First-principles data

Q: What does LDA give for Mg2Zn3STe4 [R3m]?
A: The cell volume per atom is 27.6 Å³/atom.